{"compound": "fcc Rh Σ7 (321)[-111] symmetrical tilt boundary containing H", "system": "areal solute density 1/0.81 nm⁻²", "method": "PBEsol", "remark": "the same calculation in r2SCAN missed its lab check", "segregation energy from an interstitial site in bulk Rh (negative if bound) (most stable site) [eV]": -0.26}
{"compound": "C at the coincidence interface of Rh(111) with two sheets of graphene", "system": "solute coverage of one atom per 0.81 nm², surface unit cells matched 13:16, relative rotation 13.9°, -1.6% and -1.6% strain on graphene", "method": "r2SCAN+rVV10", "remark": "not checked against measurements; an idealized interface, with no sites tried inside the graphene", "segregation energy from an interstitial site in bulk Rh (negative if bound) (most stable site) [eV]": -0.46}
{"compound": "interfacial C in the Rh(111)/N-TaN(0001) coincidence interface (N-terminated TaN, WC structure type)", "system": "1 solute per 1.00 nm², 16:13 surface unit cell match, twist angle 13.9°, TaN strain 1.5% and 1.5%", "method": "RPBE", "remark": "not checked against measurements; an idealized interface, with no sites tried inside the TaN", "segregation energy from an interstitial site in bulk Rh (negative if bound) (most stable site) [eV]": -0.37}
{"compound": "O at the coincidence interface of Rh(111) with TiN(001)", "system": "substituting on the most compressed Rh site, one solute atom per 1.00 nm², matched at 16:11 surface cells, rotated by 4.3°, TiN strained by 2.4% and -0.8%", "method": "r2SCAN", "remark": "not checked against measurements; an idealized interface, with no sites tried inside the TiN; the solute relaxes over 1 Å off that site", "segregation energy from an interstitial site in bulk Rh (negative if bound) [eV]": -0.32}